First-principles data

| compound | symmetry | system | experiment | functional | remark | result |
|---|---|---|---|---|---|---|
| wurtzite SiC | - | -4.5% uniaxial strain along [0001] | unstrained SiC (2H, P63mc): band gap = 3.2 eV | HSE06 | - | theoretical band gap 3.21 eV |
| Ag2CdSiSe3Te | Cm, No. 8 | - | - | SOGGA | doubtful: the gap is so narrow that the bands may be inverted | mean electron mass 0.06 electron masses |
| BaTeSeS | Pmm2 | - | - | HSE12s | - | density of states within about 0.4 eV of the Fermi level 0.103 states/eV per atom; highest zone-centre vibration of the computed cell 248.4 cm⁻¹ |
| Rb2H2Se | C2/c, No. 15 | - | - | r2SCAN | - | energy of formation -0.77 eV per atom |
| KBaTi2O6 (potassium barium titanium oxide) | Fm-3m, No. 225 | - | - | GAM | doubtful | lowest optical phonon at the zone centre (negative if imaginary) -272.7 cm⁻¹ |
| Fr2NaBiH2F4 | I4/mmm, No. 139 | - | - | PBEsol | - | lowest optical phonon at the zone centre (negative if imaginary) 47.72 cm⁻¹; mean electronic relative permittivity 3.331; long-wavelength refractive index (mean over directions) 1.825; birefringence (extraordinary less ordinary index) 0.188 |
| KLa2FeO6 (potassium lanthanum iron oxide) | R-3, No. 148 | - | - | r2SCAN | - | lowest optical phonon at the zone centre (negative if imaginary) 123.0 cm⁻¹ |
| Mo5WH6 (molybdenum tungsten hydride) | P-62m, No. 189 | - | - | LDA | doubtful: it includes the strain energy of another functional's geometry | energy of mixing from WH and MoH in the P63/mmc structure -1.205 meV/atom |
| MgRh2PtB (magnesium rhodium platinum boride) | P4/mmm, No. 123 | - | - | HSE06 | - | lowest optical phonon at the zone centre (negative if imaginary) 101.9 cm⁻¹ |
| HfNiP (hafnium nickel phosphide) | P63/mmc, No. 194 | - | - | LDA | - | energy of formation -1.20 eV per atom |
| tau-MnAl | - | - | - | r2SCAN | without LO-TO splitting | top optical phonon 326 cm⁻¹ |
| Cd3Zn4S6Se | R3m, No. 160 | - | - | r2SCAN+SOC | - | theoretical band gap 1.57 eV |
| Rb4H4TeSSe2 | Cm | - | - | r2SCAN | - | mean electron mass 0.39 electron masses |
| LaScO3 (lanthanum scandium oxide) | P21/m, No. 11 | - | - | PBEsol | - | bulk modulus 103 GPa |
| Sr2GeN2F2 | P-3m1, No. 164 | - | - | r2SCAN | doubtful | hole mass (harmonic mean over directions) 3.930 m_e |
| ordered Sn0.25Si0.75 | Cm, No. 8 | - | - | HISS | - | theoretical band gap 1.06 eV |